First-principles data

compound	symmetry	case	method	result
Al4Zn3MgO10	Pmc21	without spin polarization	r²SCAN	computed least direct gap 3.33 eV
WMo2O7	P63	-	r²SCAN+rVV10	computed least direct gap 0.36 eV
RuYSr3O6	R-3c	-	HSE	computed least direct gap 1.98 eV
NiGe2O5	P-1	-	HSE	computed least direct gap 3.70 eV; density 5.64 g/cm³